SnGeS<sub>4</sub> [P3m1, #156] by r2SCAN+D3(BJ) → lattice parameter a 3.535 Å, unit-cell edge length c 11.82 Å
GeSi<sub>2</sub>C<sub>3</sub> [P3m1, #156], Ga substitutional on Si (GaSi) (3-fold site), substitution level 1/8 by GGA-PBE → lattice parameter a 3.157 Å, unit-cell edge length c 8.030 Å, doped-site bond distance d<sub>avg</sub>, averaged over the 3 nearest neighbours 2.051 Å, relative change in volume per atom 1.272 %
GeSiO4 [Pc], B substituting for Si, 1 in 4 by DFT-LDA → lattice parameter a 4.871 Å, unit-cell edge length b 4.944 Å, unit-cell edge length c 8.318 Å, doped-site bond distance d<sub>avg</sub>, averaged over the 4 nearest neighbours 1.449 Å, relative change in volume per atom -6.276 %
MoVS<sub>4</sub> [P-6m2, #187], In substitutional on vanadium (In<sub>V</sub>), substitution level 1/4 by PBE+D3(BJ) → lattice parameter a 3.191 Å, unit-cell edge length c 11.92 Å, doped-site bond distance d<sub>avg</sub>, averaged over the 6 nearest neighbours 2.546 Å, relative change in volume per atom 4.005 %
Pb3S2Se [I4/mmm] by GGA-PBEsol → lattice parameter a 4.221 Å, unit-cell edge length c 17.89 Å
TiTaSiGe [Pmm2, #25], Al substitutional on Ge (AlGe), 12.5% Al substitution by GGA-PBE → lattice parameter a 2.957 Å, unit-cell edge length b 4.234 Å, unit-cell edge length c 5.140 Å, doped-site bond distance d<sub>avg</sub>, averaged over the 12 nearest neighbours 2.836 Å, relative change in volume per atom -0.029 %
ZrNbO<sub>4</sub> [P-4m2, #115], Hf substitutional on Zr (HfZr), substitution level 1/4 by r²SCAN → lattice parameter a 3.570 Å, unit-cell edge length c 5.121 Å, doped-site bond distance d<sub>avg</sub>, averaged over the 4 nearest neighbours 2.037 Å, relative change in volume per atom -0.390 %
HfMoCN [P3m1, #156], P substitutional on N (PN), substitution level 1/9 by r²SCAN → lattice parameter a 3.021 Å, unit-cell edge length c 5.802 Å, doped-site bond distance d<sub>avg</sub>, averaged over the 6 nearest neighbours 2.395 Å, relative change in volume per atom 2.906 %
Au3Cu [Pm-3m] by GGA-PBEsol → lattice parameter a 3.974 Å; vs lab value: a = 3.98 Å (cubic, ordered)
HfNi<sub>2</sub>Si<sub>2</sub> [I4/mmm, #139] by GGA-PBEsol → lattice parameter a 3.712 Å, unit-cell edge length c 9.607 Å
HfTi<sub>2</sub>VO<sub>8</sub> [Cmm2, #35], Ga substitutional on Ti (Ga<sub>Ti</sub>) (site 2 of 2), substitution level 1/4 by r²SCAN → lattice parameter a 6.406 Å, unit-cell edge length b 6.699 Å, unit-cell edge length c 6.096 Å, doped-site bond distance d<sub>avg</sub>, averaged over the 6 nearest neighbours 1.993 Å, relative change in volume per atom 1.018 %
NbSi<sub>2</sub>C<sub>3</sub> [P3m1, #156], B substitutional on C (BC) (next to 1 Nb and 3 Si), substitution level 1/12 by r²SCAN → lattice parameter a 3.185 Å, unit-cell edge length c 8.056 Å, doped-site bond distance d<sub>avg</sub>, averaged over the 4 nearest neighbours 2.033 Å, relative change in volume per atom 1.334 %
AgAl [P3m1], Zn substituting for Al (site 3 of 4), 25% Zn by GGA-PBEsol → lattice parameter a 2.905 Å, unit-cell edge length c 17.63 Å, doped-site bond distance d<sub>avg</sub>, averaged over the 12 nearest neighbours 2.804 Å, relative change in volume per atom -1.436 %
CuInSeS [Cc, #9] by r²SCAN → lattice parameter a 8.004 Å, unit-cell edge length b 8.007 Å, unit-cell edge length c 6.960 Å, density 5.265 g/cc, average distance from each atom to its closest neighbor 2.380 Å, conventional unit-cell parameter β 125.1 °
PdCd3 [Pm-3m] by GGA-PBEsol → lattice parameter a 4.161 Å
Ba<sub>3</sub>LaAs<sub>2</sub> [C2/m, #12], Ag substitutional on As (AgAs), substitution level 1/10 by GGA-PBEsol → lattice parameter a 6.842 Å, unit-cell edge length b 17.39 Å, unit-cell edge length c 4.681 Å, doped-site bond distance d<sub>avg</sub>, averaged over the 9 nearest neighbours 3.488 Å, relative change in volume per atom 1.220 %